[TM] AuPbBi in F-43m (remark: doubtful: the k-mesh, or the interpolation on it, may be too coarse): average vF = 8.027 10⁵ m/s
[SevenNet-l3i5+D3(BJ) (machine-learned potential)] CdHgZn2S4 in Pm (remark: without LO-TO splitting): maximum zone-center phonon frequency (no LO-TO splitting) = 312 1/cm
[HSE06+D3] IAtCl2 in P-1, pressure: 0.5 GPa: calculated bandgap = 1.37 eV
[rev-vdW-DF2] LaFI2 in R3m: bulk modulus B0 = 26 GPa
[MACE-MPA-0 (machine-learned potential)] NaTbSe2 in R-3m, -1.5% (11-20) biaxial strain: strain energy = 2.926 meV/atom, average in-plane normal stress (+ tensile, − compressive) = -1.216 GPa
[LMBJ] Mg3Ga2O6 in R3m, with the lattice vectors of Mg3In2O6: electron effective mass = 0.42 mₑ
[TASK] Fe3Co3Ni2 in Immm: N(E) within ~0.2 eV of EF = 0.454 states/eV per atom, spin polarization around the Fermi energy = -47.31 %, largest on-site spin moment = 3.069 μB
[optB88-vdW] AuAsSe in P21/m, pressure: 6 GPa (remark: doubtful): N(E) within ~0.2 eV of EF = 0.356 states/eV per atom